| Crystal | Symmetry | System | Functional | Remark | Calculated band gap [eV] |
|---|---|---|---|---|---|
| cubic ordered ZnTe0.75Se0.25 | P-43m | - | DFT (PBEsol) | - | 1.03 |
| H3BOF4 | P-1 | at 4.5 GPa | DD-r2SCANH | - | 14.92 |
| monoclinic Ge2O7Y2 | C2/m | ε_biax = +2% in the (001) plane, all other strains zero | HSE06 hybrid DFT | - | 5.70 |
| monoclinic F | C2/m | under 3 GPa | DFT-LDA | - | 2.06 |
| Ti2PdNiZn2In2 | P-4m2 | - | HISS | - | 0.00 |
| Ge5Si2C | Cmm2 | at 8 GPa | AM05 | - | 0.00 |
| BePbZn2S4 | I-42m | - | DD-PBE0 | - | 1.88 |
| orthorhombic ordered Sn0.75Si0.25O2 | Cmmm | - | r2SCANh | - | 2.98 |
| cubic ZrNbMoIr intermetallic | F-43m | - | HSE06 hybrid DFT | - | 0.00 |
| V2GaC | P63/mmc | - | HSE12s | - | 0.00 |
| rhombohedral GeNiO3 | R3c | - | r2SCAN50 | not the ground state | 7.70 |
| trigonal NaLiBe2Sb2 (sodium lithium beryllium antimonide) | P-3m1 | [11-20] axis strained by +3.6%, remaining dimensions unchanged | DD-RSH-CAM | - | 1.10 |